Calculated properties

Pb3S2Se (P-3m1, #164) by r²SCAN (remark: without LO-TO splitting) -> top zone-centre optical mode 231 cm⁻¹
3R-NbSe2 (R3m), +0.5% biaxial strain in the (0001) plane by rVV10 (remark: without LO-TO splitting) -> top zone-centre optical mode 264 cm⁻¹
TiMo2Pt (P42/mmc, #131) by MACE-MPA-0 (machine-learned potential) (remark: without LO-TO splitting) -> top zone-centre optical mode 228 cm⁻¹
SnCd2ZnO4 (Imma, #74) by GGA-PBEsol (remark: without LO-TO splitting) -> top zone-centre optical mode 446 cm⁻¹